Computed values

Formula & Case & Functional & Breaking gallium–carbon bond distance [angstrom] & Ga–C Mayer BO (bond being broken) & Breaking hydrogen–nitrogen bond distance [angstrom] & H–N Mayer BO (bond being broken) & r(Ga–N) for the bond being formed [angstrom] & Mayer bond index for the forming Ga-N bond \\
\hline
TS of the protolysis Ga(C$_{2}$H$_{5}$)$_{2}$(NH$_{2}$)(g) + NH$_{3}$(g) → Ga(C$_{2}$H$_{5}$)(NH$_{2}$)$_{2}$(g) + C$_{2}$H$_{6}$(g) & singlet path & ωB97X-D3(BJ) & 2.26 & 0.50 & 1.31 & 0.41 & 2.00 & 0.65 \\